First-principles data

SnP$_{2}$S$_{6}$ (space group R3); a calculation of effective masses (r²SCAN on HSE06's structure, without spin-orbit coupling); hole mass in the lightest direction 0.98 mₑ; holes' distance to the next band at their edge 0.08 eV; electrons' least distance to the next band, among the states near their edge 2.24 eV; holes' least distance to the next band, among the states near their edge 0.04 eV; mean mass of the heavier carrier in r2SCAN 1.47 mₑ
SiAsH (space group P3m1); a calculation of effective masses (r²SCAN on HSE06+D3's structure, without spin-orbit coupling); hole mass in the lightest direction 0.30 mₑ; hole mass in the heaviest direction 1.56 mₑ; holes' distance to the next band at their edge 0.24 eV; electrons' least distance to the next band, among the states near their edge 1.24 eV; holes' least distance to the next band, among the states near their edge 0.15 eV
sanmartinite (zinc tungsten oxide); a calculation of effective masses (r²SCAN on HSE06's structure, without spin-orbit coupling); hole mass in the lightest direction 1.66 mₑ; hole mass in the heaviest direction 3.84 mₑ; holes' distance to the next band at their edge 0.19 eV; electrons' least distance to the next band, among the states near their edge 0.67 eV; holes' least distance to the next band, among the states near their edge 0.04 eV
stannite Cu$_{2}$ZnSiTe$_{4}$ (space group I$\bar{4}$2m); a calculation of effective masses (r²SCAN on HSE06's structure, without spin-orbit coupling); hole mass in the lightest direction 0.449 mₑ; hole mass in the heaviest direction 0.469 mₑ; holes' distance to the next band at their edge 0.00 eV
Li$_{5}$SbO$_{5}$ (space group C2/m); a calculation of effective masses (r²SCAN on HSE06's structure, without spin-orbit coupling); hole mass in the lightest direction 1.20 mₑ; hole mass in the heaviest direction 4.79 mₑ; holes' distance to the next band at their edge 0.86 eV; electrons' least distance to the next band, among the states near their edge 2.06 eV; holes' least distance to the next band, among the states near their edge 0.01 eV
CdZnGe$_{2}$P$_{4}$ (space group I$\bar{4}$); a calculation of effective masses (r²SCAN on HSE06's structure, without spin-orbit coupling); hole mass in the lightest direction 0.41 mₑ; hole mass in the heaviest direction 0.48 mₑ; holes' distance to the next band at their edge 0.09 eV; electrons' least distance to the next band, among the states near their edge 0.29 eV; holes' least distance to the next band, among the states near their edge 0.01 eV; mean mass of the heavier carrier in r2SCAN 0.45 mₑ
Sn$_{2}$P$_{2}$Se$_{6}$ (tin hexaselenohypodiphosphate) (space group R$\bar{3}$); a calculation of effective masses (r²SCAN on HSE06+D3's structure, without spin-orbit coupling); hole mass in the lightest direction 0.41 mₑ; hole mass in the heaviest direction 0.90 mₑ; holes' distance to the next band at their edge 0.67 eV; electrons' least distance to the next band, among the states near their edge 0.98 eV; holes' least distance to the next band, among the states near their edge 0.42 eV; distance from the electrons' edge to the other spin's 0.00 eV
BiSCl (bismuth sulfide chloride) (space group Pmmn); a calculation of effective masses (r²SCAN on HSE06+D3's structure, without spin-orbit coupling); hole mass in the lightest direction 0.56 mₑ; hole mass in the heaviest direction 1.36 mₑ; holes' distance to the next band at their edge 0.97 eV; electrons' least distance to the next band, among the states near their edge 0.48 eV; holes' least distance to the next band, among the states near their edge 0.82 eV
Ag3TaTe4 (space group P-43m); a calculation of effective masses (r²SCAN on HSE06's structure, without spin-orbit coupling); hole mass in the lightest direction 0.63 mₑ; hole mass in the heaviest direction 0.63 mₑ; density-of-states mass of the holes 1.75 mₑ; holes' distance to the next band at their edge 0.00 eV; holes' least distance to the next band, among the states near their edge 0.00 eV
SrMgNiH$_{4}$ (space group P2$_{1}$3); r²SCAN+rVV10; hole mass in the lightest direction 2.24 mₑ; hole mass in the heaviest direction 2.24 mₑ; density-of-states mass of the holes 10.13 mₑ; holes' distance to the next band at their edge 0.00 eV; holes' least distance to the next band, among the states near their edge 0.00 eV; distance from the holes' edge to the other spin's 0.00 eV
KSi2N3 (space group Cc); a calculation of effective masses (r²SCAN on HSE06's structure, without spin-orbit coupling); hole mass in the lightest direction 0.90 mₑ; hole mass in the heaviest direction 6.61 mₑ; holes' distance to the next band at their edge 0.13 eV; electrons' least distance to the next band, among the states near their edge 1.34 eV; holes' least distance to the next band, among the states near their edge 0.00 eV
cubic perovskite sodium metaantimonate; a calculation of effective masses (r²SCAN on HSE06's structure, without spin-orbit coupling); hole mass in the lightest direction 1.67 mₑ; hole mass in the heaviest direction 1.67 mₑ; holes' distance to the next band at their edge 0.00 eV; electrons' least distance to the next band, among the states near their edge 5.00 eV; holes' least distance to the next band, among the states near their edge 0.00 eV
MgZn$_{2}$O$_{3}$ (space group Cmc2$_{1}$); a calculation of effective masses (r²SCAN on HSE06's structure, without spin-orbit coupling); hole mass in the lightest direction 2.47 mₑ; hole mass in the heaviest direction 3.28 mₑ; holes' distance to the next band at their edge 0.02 eV; electrons' least distance to the next band, among the states near their edge 4.40 eV; holes' least distance to the next band, among the states near their edge 0.00 eV
scheelite-type sodium yttrium double molybdate (space group I$\bar{4}$); a calculation of effective masses (r²SCAN on HSE06's structure, without spin-orbit coupling); hole mass in the lightest direction 2.47 mₑ; hole mass in the heaviest direction 12.11 mₑ; holes' distance to the next band at their edge 0.00 eV; electrons' least distance to the next band, among the states near their edge 0.39 eV; holes' least distance to the next band, among the states near their edge 0.00 eV; distance from the electrons' edge to the other spin's 0.00 eV
alpha-Al2O3 (space group R-3c); a calculation of effective masses (r²SCAN on HSE06's structure, without spin-orbit coupling); hole mass in the lightest direction 2.20 mₑ; hole mass in the heaviest direction 4.65 mₑ; holes' distance to the next band at their edge 0.05 eV; electrons' least distance to the next band, among the states near their edge 2.88 eV; holes' least distance to the next band, among the states near their edge 0.00 eV
BaSrBiTaO$_{6}$ (space group P2$_{1}$); a calculation of effective masses (r²SCAN on HSE06's structure, without spin-orbit coupling); hole mass in the lightest direction 6.40 mₑ; hole mass in the heaviest direction 21.72 mₑ; holes' distance to the next band at their edge 0.25 eV; electrons' least distance to the next band, among the states near their edge 0.11 eV; holes' least distance to the next band, among the states near their edge 0.00 eV; distance from the electrons' edge to the other spin's 0.00 eV
Mg$_{4}$ScPS$_{4}$ (space group P4$_{2}$/m); a calculation of effective masses (r²SCAN on HSE06's structure, without spin-orbit coupling); hole mass in the lightest direction 0.19 mₑ; hole mass in the heaviest direction 32.91 mₑ; holes' distance to the next band at their edge 0.33 eV; electrons' least distance to the next band, among the states near their edge 0.22 eV; holes' least distance to the next band, among the states near their edge 0.25 eV; distance from the electrons' edge to the other spin's 0.00 eV
B2 strontia; a calculation of effective masses (r²SCAN on HSE06's structure, without spin-orbit coupling); hole mass in the lightest direction 0.97 mₑ; hole mass in the heaviest direction 0.97 mₑ; holes' distance to the next band at their edge 1.22 eV; electrons' least distance to the next band, among the states near their edge 0.00 eV; holes' least distance to the next band, among the states near their edge 0.00 eV
KLiO (space group P4/nmm); a calculation of effective masses (r²SCAN on HSE06's structure, without spin-orbit coupling); hole mass in the lightest direction 1.91 mₑ; hole mass in the heaviest direction 34.69 mₑ; holes' distance to the next band at their edge 0.00 eV; electrons' least distance to the next band, among the states near their edge 1.20 eV; holes' least distance to the next band, among the states near their edge 0.00 eV
HfGeTe$_{4}$ (space group Pmn2$_{1}$); a calculation of effective masses (r²SCAN on HSE06+D3's structure, without spin-orbit coupling); hole mass in the lightest direction 0.48 mₑ; hole mass in the heaviest direction 0.56 mₑ; holes' distance to the next band at their edge 0.13 eV; electrons' least distance to the next band, among the states near their edge 0.00 eV; holes' least distance to the next band, among the states near their edge 0.03 eV
GaSn$_{2}$TaO$_{6}$ (space group R3); a calculation of effective masses (r²SCAN on HSE06's structure, without spin-orbit coupling); hole mass in the lightest direction 0.43 mₑ; hole mass in the heaviest direction 0.82 mₑ; holes' distance to the next band at their edge 1.86 eV; electrons' least distance to the next band, among the states near their edge 0.10 eV; holes' least distance to the next band, among the states near their edge 1.75 eV; distance from the electrons' edge to the other spin's 0.00 eV
ilmenite-type MgSnO3 (space group R-3); a calculation of effective masses (r²SCAN on HSE06's structure, without spin-orbit coupling); hole mass in the lightest direction 2.37 mₑ; hole mass in the heaviest direction 3.39 mₑ; holes' distance to the next band at their edge 0.17 eV; electrons' least distance to the next band, among the states near their edge 3.25 eV; holes' least distance to the next band, among the states near their edge 0.00 eV
Li$_{2}$GaAlO$_{4}$ (space group P2/m); a calculation of effective masses (r²SCAN on HSE06's structure, without spin-orbit coupling); hole mass in the lightest direction 1.42 mₑ; hole mass in the heaviest direction 4.52 mₑ; holes' distance to the next band at their edge 0.12 eV; electrons' least distance to the next band, among the states near their edge 2.56 eV; holes' least distance to the next band, among the states near their edge 0.02 eV
Li$_{2}$CN$_{2}$ (lithium carbodiimide) (space group I4/mmm); a calculation of effective masses (r²SCAN on HSE06's structure, without spin-orbit coupling); hole mass in the lightest direction 0.62 mₑ; hole mass in the heaviest direction 2.96 mₑ; holes' distance to the next band at their edge 0.00 eV; least vertical distance from the electrons' band to the next, near its edge, in r2SCAN 1.79 eV; holes' least distance to the next band, among the states near their edge 0.00 eV
Tl2CdO2 (space group P-3m1); a calculation of effective masses (r²SCAN on HSE06's structure, without spin-orbit coupling); hole mass in the lightest direction 0.70 mₑ; hole mass in the heaviest direction 0.75 mₑ; holes' distance to the next band at their edge 1.09 eV; electrons' least distance to the next band, among the states near their edge 3.03 eV; holes' least distance to the next band, among the states near their edge 0.78 eV; mean mass of the heavier carrier in r2SCAN 0.73 mₑ
Ba$_{2}$BiSbO$_{6}$ (space group R$\bar{3}$); a calculation of effective masses (r²SCAN on HSE06's structure, without spin-orbit coupling); hole mass in the lightest direction 0.81 mₑ; hole mass in the heaviest direction 0.83 mₑ; holes' distance to the next band at their edge 1.18 eV; least vertical distance from the electrons' band to the next, near its edge, in r2SCAN 2.23 eV; holes' least distance to the next band, among the states near their edge 1.09 eV
TlScGa$_{2}$O$_{6}$ (space group Cm); a calculation of effective masses (r²SCAN on HSE06's structure, without spin-orbit coupling); hole mass in the lightest direction 1.28 mₑ; hole mass in the heaviest direction 38.07 mₑ; holes' distance to the next band at their edge 0.22 eV; electrons' least distance to the next band, among the states near their edge 2.67 eV; holes' least distance to the next band, among the states near their edge 0.05 eV
Sr$_{2}$GaSbO$_{6}$ (space group R3); a calculation of effective masses (r²SCAN on HSE06's structure, without spin-orbit coupling); hole mass in the lightest direction 3.92 mₑ; hole mass in the heaviest direction 5.12 mₑ; holes' distance to the next band at their edge 0.12 eV; electrons' least distance to the next band, among the states near their edge 3.04 eV; holes' least distance to the next band, among the states near their edge 0.00 eV
Cu3Ga3Te2I8 (space group C222); a calculation of effective masses (r²SCAN on HSE06+D3's structure, without spin-orbit coupling); hole mass in the lightest direction 0.77 mₑ; hole mass in the heaviest direction 12.22 mₑ; holes' distance to the next band at their edge 0.05 eV; electrons' least distance to the next band, among the states near their edge 0.05 eV; holes' least distance to the next band, among the states near their edge 0.02 eV
Cu$_{3}$Ga$_{5}$As$_{2}$Se$_{6}$ (space group P$\bar{4}$2m); a calculation of effective masses (r²SCAN on HSE06's structure, without spin-orbit coupling); hole mass in the lightest direction 0.80 mₑ; hole mass in the heaviest direction 0.82 mₑ; holes' distance to the next band at their edge 0.00 eV; electrons' least distance to the next band, among the states near their edge 1.31 eV; holes' least distance to the next band, among the states near their edge 0.00 eV; distance from the electrons' edge to the other spin's 0.00 eV
SnO (space group Pbca); a calculation of effective masses (r²SCAN on HSE06's structure, without spin-orbit coupling); hole mass in the lightest direction 0.44 mₑ; hole mass in the heaviest direction 3.24 mₑ; holes' distance to the next band at their edge 0.76 eV; electrons' least distance to the next band, among the states near their edge 0.26 eV; holes' least distance to the next band, among the states near their edge 0.33 eV; distance from the electrons' edge to the other spin's 0.00 eV
α-zirconium nitride bromide; r²SCAN+D4; hole mass in the lightest direction 0.41 mₑ; hole mass in the heaviest direction 14.76 mₑ; holes' distance to the next band at their edge 0.50 eV; mean electron mass within the layers 0.35 mₑ